Calculated properties

| Compound | Case | Functional | Remark | Result |
|---|---|---|---|---|
| interstitial H in amorphous Al-Sn-Zn-O with an Al:Sn:Zn atomic ratio of 1:2:4 | per-site values, averaged | r2SCAN | a learned potential made the glass; not checked against measurements; in r2SCAN it would probably ionise first at some sites | lowest single-hop barrier (charge -1, H moves among the metals) 0.70 eV |
| intact N2 molecule in the interstitial space of amorphous In–Ga–Zn oxide (In/Ga/Zn = 5/1/3) | void-adjacent site average | DD-PBE0 | a learned potential made the glass; not checked against measurements; a lower hop is often missed; one hop doesn't show how mobile it is | lowest single-hop barrier (charge 0, N2 moves to another place) 1.40 eV |
| one Cl atom replacing one O atom in amorphous In-Zn oxide (In:Zn atomic ratio 1:2) | per-site values, averaged | HISS | a learned potential made the glass; not checked against measurements; a lower hop is often missed; one hop doesn't show how mobile it is | lowest single-hop barrier (charge +1, Cl moves to another place) 1.96 eV |
| an O vacancy in amorphous In-Y oxide (In:Y = 5:1) | mean over sites | DD-PBE0 | a learned potential made the glass; not checked against measurements; only 6 of 12 sites gave a value; in r2SCAN it would probably ionise first at most sites; a larger cell would probably lower r2SCAN's barrier at most sites | lowest single-hop barrier (charge 0, the vacancy moves) 1.28 eV |
| single H trapped at an O vacancy in amorphous In–Si–O with an In:Si cation ratio of 14:1 | per-site values, averaged | HSE06 | a learned potential made the glass; not checked against measurements; in r2SCAN it would probably ionise first at some sites | lowest single-hop barrier (charge +1, from H on metal to a hydroxyl) 1.06 eV; lowest single-hop barrier (charge +1, H moves among the metals) 1.48 eV |
| O vacancy occupied by one H in amorphous indium–gallium–tin–zinc oxide with In:Ga:Sn:Zn = 2:1:1:2 | per-site values, averaged | HISS | a learned potential made the glass; not checked against measurements; in r2SCAN it would probably ionise first at some sites | lowest single-hop barrier (charge +1, from H on metal to a hydroxyl) 1.51 eV |
| interstitial H in amorphous In-Mg-Zn oxide (In:Mg:Zn = 3:1:2) | mean over sites | r2SCAN | a learned potential made the glass; not checked against measurements; in r2SCAN it would probably ionise first at some sites | lowest single-hop barrier (charge -1, H moves among the metals) 0.73 eV |
| interstitial F in amorphous In-Ga oxide (In:Ga = 1:1) | mean over sites | DD-PBE0 | a learned potential made the glass; not checked against measurements; a lower hop is often missed; one hop doesn't show how mobile it is | lowest single-hop barrier (charge -1, F moves to another place) 1.01 eV |
| O_i defect in amorphous Ga-Zn oxide, cation ratio Ga:Zn = 1:1 | per-site values, averaged | r2SCAN | a learned potential made the glass; not checked against measurements; a lower hop is often missed | lowest single-hop barrier (charge -2, the spare oxide ion moves on) 0.81 eV |
| an O vacancy in amorphous Ga-Sn oxide (Ga:Sn = 1:1) | mean over sites | DD-PBE0 | a learned potential made the glass; not checked against measurements; in r2SCAN it would probably ionise first at most sites; a larger cell would probably lower r2SCAN's barrier at most sites | lowest single-hop barrier (charge 0, the vacancy moves) 1.73 eV |
| interstitial N2 in amorphous In-Zn-O (In:Zn = 1:1) | void-adjacent site average | HISS | a learned potential made the glass; not checked against measurements; a lower hop is often missed; one hop doesn't show how mobile it is | lowest single-hop barrier (charge 0, N2 moves to another place) 1.61 eV |
| one Cl atom replacing one O atom in amorphous Ga-Zn oxide (Ga:Zn atomic ratio 1:2) | per-site values, averaged | r2SCAN | a learned potential made the glass; not checked against measurements; a lower hop is often missed; one hop doesn't show how mobile it is | lowest single-hop barrier (charge +1, Cl moves to another place) 1.77 eV |